Calculated properties

| formula | symmetry | theory | remark | mean electron mass [electron masses] |
|---|---|---|---|---|
| ZnLa<sub>2</sub>O<sub>4</sub> | I4/mmm | BEEF-vdW | - | 0.31 |
| Cu2PbGeCl6 | R-3 | r²SCAN+rVV10 | - | 0.54 |
| Ga<sub>2</sub>ZnSTeSe<sub>2</sub> | P1 | mBJ | - | 0.24 |
| K<sub>4</sub>TeSe | P4/mmm | LDA (VWN) | - | 0.29 |
| Sc<sub>2</sub>Zn<sub>2</sub>MgO<sub>6</sub> | R3m | r²SCAN | - | 0.78 |
| CdCsP | P4/nmm | r²SCAN | - | 0.27 |
| Ca<sub>4</sub>PSbO | I4mm | r²SCAN | - | 0.28 |
| Zn<sub>7</sub>MgS<sub>4</sub>Se<sub>4</sub> | P3m1 | PBEsol | - | 0.14 |
| BNbO<sub>4</sub> | F-43m | PBEsol | doubtful | 2.59 |
| NbScS<sub>4</sub> | P2/c | MVS | - | 0.45 |
| Al<sub>5</sub>P<sub>4</sub>Sb | I-4 | TPSS | doubtful | 0.32 |
| In<sub>4</sub>SrBa<sub>2</sub>O<sub>9</sub> | R32 | r²SCAN | - | 0.28 |
| In<sub>2</sub>NaClBr<sub>2</sub> | I4/mmm | r²SCAN | - | 0.46 |
| InSe<sub>3</sub> | P1 | optB86b-vdW | - | 0.28 |
| Rb2IBrF2 | Cmcm | r²SCAN | - | 1.02 |
| CuInBr4 | I-4 | PBEsol | - | 0.34 |